Computed values

| Formula | System | Theory | Remark | log10 of the high-pressure-limit rate constant (cm³ molecule⁻¹ s⁻¹) at 100 °C | log10 of the high-pressure-limit rate constant (cm³ molecule⁻¹ s⁻¹) at 200 °C | log10 of the high-pressure-limit rate constant (cm³ molecule⁻¹ s⁻¹) at 300 °C | log10 of the high-pressure-limit rate constant (cm³ molecule⁻¹ s⁻¹) at 400 °C |
|---|---|---|---|---|---|---|---|
| the gas-phase protolysis HfCl4 + PH3 → Hf(PH2)Cl3 + HCl | - | transition-state theory with Eckart tunneling on PW6B95-D3(BJ)//ωB97X-D3(BJ) | the same calculation in ωB97M-V missed its lab check on rates | -33.1 | -28.7 | -25.8 | -23.8 |
| gas-phase reaction (cod)Rh(acac) + SiHCl3 → (cod)Rh(SiCl3) + acacH | Hacac: acetylacetone (enol), acac: acetylacetonate, cod: 1,5-cyclooctadiene | transition-state theory with Eckart tunneling on r2SCAN-D4//ωB97X-D3(BJ) | not checked against measurements | -22.6 | -21.0 | -19.9 | -19.1 |
| insertion SiH2I2(g) + GeH2(g) → GeH3SiHI2(g) | - | transition-state theory with Eckart tunneling on r2SCAN-D4//ωB97X-D3(BJ) | the same calculation in ωB97M-V missed its lab check on rates; part of the path wasn't followed, so the barrier may be higher; overstated, as the saddle lies below the reactants; may be far slower at low pressure | -9.6 | -9.8 | -10.3 | -10.7 |
| homogeneous gas-phase protolytic reaction between Hf(CH3O)Cl3 and CH3OH producing Hf(CH3O)2Cl2 and HCl | - | transition-state theory with Eckart tunneling on PBE0-D3(BJ)//ωB97X-D3(BJ) | the same calculation in ωB97M-V missed its lab check on rates | -15.2 | -15.0 | -14.8 | -14.6 |